Computed values

When a Ca-on-Si substitution (Ca_Si) in alpha-silicon nitride (6c Wyckoff site, 4 N neighbors, mean distance 1.74 Å) is calculated with DD-RSH-CAM, the shortest Ca–N bond length, q = -2 is 2.24 Å and the Δr(Ca) from the lattice site, q = -2 is 1.98 Å.
We ran HSE06 on a Ca-on-B substitution (Ca_B) in h-boron nitride [P6₃/mmc] and found that its shortest Ca–N bond length, q = +1 is 2.24 Å, its Δr(Ca) from the lattice site, q = +1 is 1.39 Å, its shortest Ca–N bond length, q = 0 is 2.14 Å, its Δr(Ca) from the lattice site, q = 0 is 1.21 Å, its shortest Ca–N bond length, q = -1 is 2.15 Å and its Δr(Ca) from the lattice site, q = -1 is 1.18 Å.